Computed values

HISS run on AlCo3Ni2 (space group P3m1) finished: net magnetic moment = 1.16 μB per atom